We ran B2GP-PLYP-D3(BJ)//ωB97X-D3(BJ) on gaseous AsFCl⁻ (singlet, anion of: chlorofluoroarsenic) and found that its electronic energy of the triplet relative to the singlet is 0.08 eV.
When CaZn2Al2 in I4/mmm (r2SCAN structure) is calculated with HSE06 + Boltzmann transport with a constant mean free path (remark: the same calculation in r2SCAN missed its lab check), the apparent carrier density from the size of the mean Hall coefficient at 295 K is 3.95 ×10²² cm⁻³ and the Hall mobility at 295 K per nm of mean free path is 1.36 cm²/(V s).
We ran HSE06//r2SCAN+rVV10 on hydroxylated α-Al2O3(0001) with 15.3 × 10¹⁴ bridging OH cm⁻², after replacing 5.1 × 10¹⁴ OH cm⁻² by Cl (simulation cell with a 1.37 nm² cross-section parallel to the surface) (remark: a rebuilt layer, which a real surface needn't reach) and found that its shift of the vacuum level from the unmodified surface (against the potential deep in the slab) is 2.69 eV.
When the band of the bend of OH bonded to two Hf (the 3rd highest in wavenumber of 4 such; one mode per cell) at the reacting site after the step O-H* + SiMe3(NMe2) → O-SiMe3* + HNMe2 on hydroxylated monoclinic HfO2(-111), with 2.3 terminal OH and 2.3 bridging OH per nm² (1.3 nm² cell) is calculated with PBEsol (remark: not checked against measurements; the product may have lower forms), the infrared intensity (per cell, field normal to the surface) is 3.5 km/mol.
We ran HSE06 on r2SCAN geometries on an In atom (with a share of the trapped electrons; neighbours O at 2.13, 2.19, 2.38 and 2.61 Å; nearest metal Zn at 2.94 Å; 2.87 Å from the defect) at interstitial H (charge -1; as a hydroxyl; nearest metals Ga at 2.4 Å, Ga at 2.6 Å, Zn at 2.9 Å, In at 2.9 Å and Zn at 3.0 Å) in InGaZnO4 in the amorphous phase (remark: such values missed their lab check, which had only other elements; a learned potential made the glass; it may ionize in a larger cell; metals trap two of the electrons, and in HSE06 such forms are almost never as stable as charge +1; includes a lasting rearrangement of the glass) and found that its quadrupole coupling C_Q of ¹¹⁵In is 220 MHz and its field-gradient asymmetry η is 0.51.
When an O atom (bonded to 3 In and 1 Ga; 2.99 Å from the defect) at interstitial H (charge +1; as a hydroxyl; nearest metals Ga at 2.3 Å, Ga at 2.5 Å, Ga at 2.5 Å, In at 2.6 Å and Zn at 3.0 Å) in amorphous In-Ga-Zn oxide (In:Ga:Zn = 2:2:1) is calculated with LAK on r2SCAN geometries (remark: such values missed their lab check; a learned potential made the glass), the quadrupole coupling C_Q of ¹⁷O is -3.43 MHz.
We ran HSE06 on interstitial Co in 4H-SiC in P63mc (4H polytype, charge +1, spin 1, about C3v symmetry, nucleus: Co with 6 C at 2.12 to 2.29 Å and 6 Si at 2.12 to 2.53 Å, part of the defect and with the most spin) and found that its net spin on the atom (in its Voronoi cell) is 1.691 electrons, its net s spin on the atom (in its PAW sphere) is 0.002 electrons, its net p spin on the atom (in its PAW sphere) is 0.007 electrons and its net d spin on the atom (in its PAW sphere) is 1.672 electrons.
We ran transition-state theory on r2SCAN+rVV10 on a single Cu adatom on Au(111) under 3% of biaxial compression (remark: not checked against measurements; only a scale, as the barrier is under 3 kT) and found that its rate per path of hopping in the easiest direction (25 °C) is 2.5e+11 s⁻¹, its rate per path of hopping in the easiest direction (100 °C) is 3.9e+11 s⁻¹, its rate per path of hopping in the easiest direction (250 °C) is 6.7e+11 s⁻¹ and its rate per path of hopping in the easiest direction (400 °C) is 8.9e+11 s⁻¹.
When SiI4(ads) on the mixed Mo–Si termination of tetragonal MoSi2(110) is calculated with r2SCAN+rVV10//rev-vdW-DF2 (remark: the same calculation in rev-vdW-DF2 missed its lab check on binding energies), the harmonic free energy of adsorption at 10 Pa (200 °C) is -1.74 eV, the harmonic free energy of adsorption at 10 Pa (300 °C) is -1.48 eV and the harmonic free energy of adsorption at 10 Pa (400 °C) is -1.22 eV.
We ran harmonic transition-state theory on optB88-vdW//rev-vdW-DF2 on the reaction H2O* → OH* + H* on Mo(110) precovered with 8.0 O per nm² (1.12 nm² cell) (remark: the same calculation in rev-vdW-DF2 missed its lab check on clean surfaces' barriers; the barrier may be too high, as the path starts above the reactants' lowest state) and found that its log10 of the forward rate constant in s⁻¹ (200 °C) is 6.0, its log10 of the forward rate constant in s⁻¹ (300 °C) is 7.2, its log10 of the forward rate constant in s⁻¹ (400 °C) is 8.1 and its log10 of the backward rate constant in s⁻¹ (300 °C, per site at unit coverages) is -0.7.
When the reaction RhCp(CO)2* → Rh(cyclo[CCHCHCHCH])(CO)2* + H* on Rh(211) is calculated with harmonic transition-state theory on rev-vdW-DF2 (remark: this method missed its lab check on barriers; a bond is so stretched that an adsorbate may be little more than its pieces; the barrier may be too low, as DFT didn't follow the whole path; it probably has a faster way to split), the log10 of the forward rate constant in s⁻¹ (200 °C) is 8.5, the log10 of the forward rate constant in s⁻¹ (300 °C) is 9.3 and the log10 of the forward rate constant in s⁻¹ (400 °C) is 9.9.
We ran transition-state theory on r2SCAN+rVV10 on bis(ethylcyclopentadienyl)ruthenium adsorbed on a full inhibitor layer of acetic acid (bound by AcOH + OH* → C2H3O2* + H2O; 4.1 per nm²) on amorphous TiO2 surface with an OH density of 4.1 nm⁻² (A = 1.46 nm², P = 10 Pa) (remark: not checked against measurements; one patch of a glass that a learned potential made; with estimated vibrations) and found that its log10 of the equilibrium fractional coverage by the intact molecule, ignoring reactions (250 °C) is -5.7.
When a surface W atom (bonded to 10 W, and to N of the adsorbate; level with the adsorbate-free surface's top heavy atom) beside reacted NF3 (split into N (on W) and 3 × F (on W)) on W(110) (clean surface) (adsorbate coverage of 0.88 per nm²) is calculated with RPBE ΔSCF on r2SCAN+rVV10 geometries (remark: its lab check passed, but had no case like this; other products may be lower), the core-level W 4f7/2 binding energy (from the Fermi level, calibrated to one measured line) is 31.30 eV and the core-level W 4f7/2 binding-energy shift (relative to the substrate's own line) is -0.09 eV.
When a nearest-neighbor H_i–O_i pair in diamond-cubic germanium in Fd-3m (charge-state-specific ground-state geometry) is calculated with r2SCAN, the relaxation volume (charge +1, Fermi level at the valence band top) is 19.8 Å³, the relaxation volume (charge +1, Fermi level at the conduction band bottom) is 27.3 Å³, the slope of the formation energy with tensile biaxial strain in the (001) plane (charge +1, Fermi level at the valence band top, minimum over orientations) is -118 meV/%, the slope of the formation energy with tensile biaxial strain in the (001) plane (charge +1, Fermi level at the valence band top, maximum over orientations) is -111 meV/%, the slope of the formation energy with tensile strain under uniaxial stress along [110] (charge +1, Fermi level at the valence band top, minimum over orientations) is -98 meV/% and the slope of the formation energy with tensile strain under uniaxial stress along [110] (charge +1, Fermi level at the valence band top, maximum over orientations) is -11 meV/%.
When a nearest-neighbor S_N–V_N pair in rock-salt titanium nitride in Fm-3m (most stable configuration on the diffusion path) is calculated with RPBE (remark: a rival form or path lies close; not checked against measurements), the relaxation volume is 11.4 Å³.
When the gas-phase ion-pair formation e⁻ + Ti(OEt)2 → Ti(OEt)⁺ + OEt⁻ + e⁻ is calculated with B2GP-PLYP-D3(BJ)//ωB97X-D3(BJ) (remark: not checked against measurements), the thermochemical threshold energy at 0 K is 9.40 eV.
We ran HSE06 on r2SCAN geometries on an O atom (bonded to 1 In and 2 Ga; 2.89 Å from the defect) at interstitial H (charge +1; as a hydroxyl; nearest metals Ga at 2.3 Å, Ga at 2.3 Å, Ga at 2.5 Å, Ga at 2.9 Å and In at 3.2 Å) in amorphous In-Ga oxide (In:Ga = 1:1) (remark: such values missed their lab check; a learned potential made the glass) and found that its quadrupole coupling C_Q of ¹⁷O is 5.66 MHz.
We ran rev-vdW-DF2 on an adlayer of CH3C on Ir(111) (1.03 nm² cell) and found that its work function (4.8 per nm²) is 4.08 eV, its mean Bader charge per adsorbate (4.8 per nm²) is -0.25 e, its work function (5.8 per nm²) is 3.91 eV, its mean Bader charge per adsorbate (5.8 per nm²) is -0.26 e, its work function (6.8 per nm²) is 3.74 eV and its mean Bader charge per adsorbate (6.8 per nm²) is -0.26 e.
We ran rev-vdW-DF2 on surface decomposition of C2H4* to CH2CH* + H* on the Si termination of NiSi2(111) (remark: not checked against measurements) and found that its reaction energy (each species adsorbed separately) is 0.43 eV.
We ran ωB97M(2)//PBE0-D3(BJ) on the gas-phase reaction Al(acac)Cl2 → Al(CH3)Cl2 + CH3C(O)CHCO (acac: acetylacetonate) (remark: the same calculation in ωB97M-V missed its lab check on main-group barriers; the saddle lies below the separated products; a bond opens before this saddle, over an unknown barrier) and found that its activation enthalpy at 298 K (one step) is 285.3 kJ/mol.
When the recoil ejection of SiCl from the surface of Si(100)-(2×1), with one H on each dimer atom, then modified (H replaced by Cl: 6.8 per nm²) (kick along the outward normal to the group SiCl as a whole, which has 3 Si-Si bonds to the surface and whose Si lies 1.94 Å below the highest atom, 1.18 nm² cell at 0 K, one trajectory after a recoil of 9.526 eV) is calculated with r2SCAN molecular dynamics, the magnetic moment within the SiCl's atomic spheres (at 9.72 fs) is 0.00 μB, the magnetic moment within the SiCl's atomic spheres (at 20.19 fs) is 0.00 μB, the magnetic moment within the SiCl's atomic spheres (at 33.85 fs) is 0.00 μB, the magnetic moment within the SiCl's atomic spheres (at 50.62 fs) is 0.00 μB, the magnetic moment within the SiCl's atomic spheres (at 69.29 fs) is 0.00 μB and the magnetic moment within the SiCl's atomic spheres (at 91.66 fs) is 0.00 μB.
We ran r2SCAN+rVV10//rev-vdW-DF2 on *CH2C(CH)C(CH2)O + *O → *CH2C(C)C(CH2)O + *OH on Ru(10-11) (remark: the same calculation in rev-vdW-DF2 missed its lab check) and found that its activation barrier from the separately adsorbed reactants is 1.63 eV.
When the CHCN adsorbate on Cu(111) is calculated with optB88-vdW//rev-vdW-DF2 (remark: the same calculation in rev-vdW-DF2 missed its lab check), the formation energy (against CH4(g), NH3(g) and H2(g)) is 4.42 eV.
When the aqueous cleavage of the Si-F bond of Si(SiH3)3-F (a cluster model of silicon after a halogen's etch) by HO2⁻ (keeping its O-O bond) (plus 3 explicit H2O, etchant conc. 1 M, proceeding associatively) is calculated with PBE0-D3(BJ)/SMD//B3LYP-D4 (remark: this method missed its lab check), the Gibbs energy barrier at 25 °C (largest rise from the reactants or any minimum reached first, even off the path) is 42.7 kJ/mol and the log10 of the Eyring rate per bond in s⁻¹ (25 °C, 1 mol/L of etchant) is 5.3.